The reaction CH3O3S* → CH3* + O3S* at a full inhibitor layer of methanesulfonic acid (bound by MeSO3H → CH3SO3* + ½ H2; 5.7 per nm²) on clean Ru(0001) surface (supercell area of 1.57 nm²) was studied in r2SCAN+rVV10, where its transition-state Bader charge of the reacting Ru atom equals 0.24 e, its transition-state Bader charge of the reacting C atom equals -0.10 e and its transition-state Bader charge of the reacting S atom equals 2.81 e.